Compound, Symmetry, Method, Result
RbKNaSb, P-3m1, r²SCAN, hole eff. mass (directional harmonic avg.) 0.778 mₑ; Hill shear modulus 9.54 GPa; E_VRH 23.49 GPa; stiffness matrix element C11 31.14 GPa; stiffness matrix element C12 9.00 GPa
tetragonal In2CaF4, No. 139, r2SCAN+rVV10, hole eff. mass (directional harmonic avg.) 0.924 mₑ; median ħω of optical transitions 3.016 eV